First-principles data

1. AlSr3O (#221), neutral hydrogen at an interstitial site (H_i), 40-site supercell, all Δμ = 0 relative to the elemental phases: mBEEF (remark: doubtful: it includes the strain energy of another functional's geometry) E_f -0.69 eV
2. Ga5Ba (#191): r2SCAN+SOC (remark: doubtful: it includes the strain energy of another functional's geometry) formation energy from the elements -0.29 eV/atom
3. In7N2PAs4 (Imm2), neutral As vacancy (site 4 of 4), 28-atom cell: GAM calculated energy gap between occupied and unoccupied states 0.000 eV
4. Al4InAu3Ca2 (#115): HSE03 near-Fermi-level density of states (DOS, window half-width ≈ 0.4 eV) 0.350 states/eV per atom
5. ZnCu6Pt5 (#71): PBEsol (remark: without LO-TO splitting) maximum zone-center phonon frequency (no LO-TO splitting) 237 cm-1
6. Sn4AlAg3Ca2 (#115), neutral silver vacancy defect (Vac_Ag) (5-fold site), supercell of 30 atoms: r²SCAN near-Fermi-level density of states (DOS, window half-width ≈ 0.4 eV) 0.260 states/eV per atom
7. Sc2Ir3Rh3B4 (P2/m), Ru substituting for Ir (site 1 of 2), 1 in 6: PET-OMat-S (machine-learned potential) ΔE_sub 0.09 eV
8. GaCr8Ta3 (#156), neutral chromium vacancy defect (Vac_Cr) (site 1 of 4), 36-site supercell, all Δμ = 0 relative to the elemental phases: r²SCAN E_f 2.92 eV
9. Zn4AuHf (#191), neutral gold vacancy defect (Vac_Au), supercell of 36 atoms: r²SCAN average outward relaxation of the first-neighbor shell around the defect -0.024 Å, largest displacement of a host atom 0.068 Å
10. Sn2Se3(0001) slab (#167), 6.5 Å slab: r²SCAN electron affinity χ 4.41 eV
11. CaGeO3 perovskite (#62), bismuth-on-germanium substitution (Bi_Ge), 1/8 substitution: DD-RSH-CAM calculated energy gap between occupied and unoccupied states 1.701 eV, net magnetic moment of the simulation cell (spin only) 1 μB, highest spin moment of any atom 0.188 μB
12. AgMgBa(100) slab (#129), 4.7 Å slab: r2SCAN+SOC (remark: doubtful: this method may have relaxed the cell to another structure than the given one) near-Fermi-level density of states (DOS, window half-width ≈ 0.2 eV) 0.869 states/eV per atom